First-principles data

1. (10-10) PtCuF6 surface in R-3, No. 148, t_film = 5.8 Å: r2SCAN ionisation energy 8.87 eV
2. TiSn2O4 in P42/mbc, No. 135, tungsten on the titanium site, substituted fraction x = 1/4: MS0 (remark: doubtful) M_tot per cell 0.054 μ_B
3. PtPdNi2 in Cm, neutral Pt vacancy, 36-atom cell, from the pure elements: r2SCAN E_f 1.61 eV
4. Br2ICl in C2/m: r2SCAN+D3(BJ) V/N 32.8 Å3/atom
5. (11-20) GaZnMg surface in P-6m2, No. 187, t_film = 6.5 Å: HSEsol average DOS within approximately ±0.2 eV of the Fermi level 0.290 states/eV per atom
6. Mg4RbSb3 in P4/mmm, No. 123, neutral vacant antimony site (8-fold site), 32-atom supercell, referenced to the pure elements: r2SCAN E_f 3.55 eV
7. Bi2Sb4S3Te6 in Cm, No. 8: r2SCAN+D3(BJ) formation energy per atom -0.22 eV atom⁻¹
8. wolframite-type MoNiO4, cadmium on the nickel site, substituted fraction x = 1/4: r2SCAN+rVV10 (remark: not the ground state) M_tot per cell 6 μ_B, maximum site-projected spin moment 1.663 μ_B